{"formula": "Eu1 In2 Mg6", "sg": "P4/mmm, #123", "xc": "PBEsol+SOC", "largest local magnetic moment (spin contribution) [μ_B]": 6.532, "maximum absolute site-resolved orbital moment m_orb [μ_B]": 0.342}